- LuYAl2O6 [P4/mmm], at p = 16 GPa: WC hole effective mass mh* harmonically averaged over directions 0.716 m₀
- La3Ti2N3O4 [I-4m2], -1.5% axial strain in the [001] direction: GGA-PBE hole effective mass mh* harmonically averaged over directions 0.541 m₀
- ordered Sc0.5Ga0.5N [R-3m], +1.5% axial strain in the [11-20] direction: LDA hole effective mass mh* harmonically averaged over directions 0.632 m₀
- GeSi2O6 [C222], -3% biaxial strain in the (001) plane: GGA-PBEsol (remark: doubtful) hole effective mass mh* harmonically averaged over directions 2.401 m₀
- ordered In0.5Ga0.25Sc0.25N [Pm]: LDA hole effective mass mh* harmonically averaged over directions 0.388 m₀
- ordered In0.5Al0.5N [P3m1]: r²SCAN hole effective mass mh* harmonically averaged over directions 0.520 m₀
- ordered Cd0.4Zn0.6S0.8Se0.2 [R3m]: GGA-PBE hole effective mass mh* harmonically averaged over directions 0.371 m₀
- ordered ZrSi0.5Ge0.5O4 [Cm]: BLYP (remark: doubtful) hole effective mass mh* harmonically averaged over directions 8.683 m₀
- ordered GaP0.125As0.75Sb0.125 [Pmm2], biaxially strained by -1% in the (001) plane: PBEsol+D3(BJ) hole effective mass mh* harmonically averaged over directions 0.076 m₀
- ordered Ga0.5In0.5N [Cm]: GGA-PBEsol (remark: doubtful) hole effective mass mh* harmonically averaged over directions 0.658 m₀
- ordered Ge0.5Si0.5O2 [Cmmm], ε_biax = +2% in the (001) plane, all other strains zero: GGA-PBEsol hole effective mass mh* harmonically averaged over directions 1.320 m₀, strain energy Es 10.11 meV/atom, average in-plane normal stress (+ tensile, − compressive) 9.387 GPa
- BiSbTe3 [Cc]: GGA-PBEsol (remark: doubtful: the gap is so narrow that the bands may be inverted) hole effective mass mh* harmonically averaged over directions 0.551 m₀; vs measured: BiSbTe3 (R-3m): hole mass = 0.14 m_e (single crystal, cyclotron mass, field normal to sample surface, p-type metallic sample, Shubnikov-de Haas oscillations)